DFT results

When Cs<sub>2</sub>AgRhF<sub>6</sub> (space group Fm-3m) is calculated with HSE12, the calculated E<sub>g</sub> (direct) is 4.496 eV.

When neutral antisite Sb on the Al sublattice (Sb<sub>Al</sub>) (next to 3 As and 1 Sb) in ordered Ga<sub>0.5</sub>Al<sub>0.5</sub>As<sub>0.5</sub>Sb<sub>0.5</sub> (space group R3m) (32-site supercell) is calculated with DFT-HSE06, the calculated energy gap between occupied and unoccupied states is 0.000 eV.

We ran HSEsol on the Sr<sub>3</sub>Cd<sub>2</sub>P<sub>4</sub> (010) surface (space group C2/m) (film thickness 6.4 Å) (remark: doubtful: the gap is so narrow that the bands may be crossed or inverted) and found that its calculated E<sub>g</sub> (direct) is 0.098 eV.

We ran DFT-PBEsol on a slab cut parallel to the (110) plane of Y<sub>5</sub>PdTe<sub>4</sub> (thickness t ≈ 13 Å (ordered-cell indices), S substitution at the outermost Te sites) and found that its mean nearest-neighbor separation is 2.770 angstrom, its vertical height h between the lowest and highest atoms is 11.47 angstrom and its distance from a substituted site to the nearest host atom in the film is 2.680 angstrom.